Crystal, Symmetry, System, Functional, Remark, Result
Ga3InSb3As, R3m, -, EV93, doubtful: the gap is so narrow that the bands may be inverted, electron band mass 0.02 m₀
Cu2MgSiSSe3, Cm, -, MS2, -, electron band mass 0.18 m₀
Zr2Al4C5, R-3m, -, r2SCAN, -, lattice parameter a 3.341 Å; unit cell dimension c 41.00 Å; theoretical density 4.405 g/cc; mean nearest-neighbor separation 2.090 Å; minimum distance from Zr to its nearest neighbors 2.360 Å; maximum first-shell bond length around zirconium 2.383 Å
Na3PO4, Pnma, -, PBEsol, doubtful, hole effective mass m_h* harmonically averaged over directions 7.136 m₀
CoCuNdP2, I-4m2, -, PET-OMat-S (machine-learned potential), -, elastic modulus C44 81.93 GPa; Poisson's ratio (Hill) 0.253; longitudinal wave speed c_L in a polycrystal 5.240 km s⁻¹; shear sound speed (polycrystalline) 3.014 km s⁻¹; elastic-constant Debye temperature T_D 401.8 K
AuAs3O6, P2/m, -, r2SCAN0, -, theoretical band gap 2.25 eV
TaRb3Te4, I-43m, +3.6% isotropic strain within the (001) plane, HSE06, -, theoretical density 4.174 g/cc; mean nearest-neighbor separation 3.031 Å; minimum distance from Te to its nearest neighbors 2.619 Å; maximum first-shell bond length around tellurium 2.619 Å; (001) out-of-plane strain -0.962 %
ZrCaSeO6, P312, -, PET-OMat-S (machine-learned potential), -, bulk modulus B 96 GPa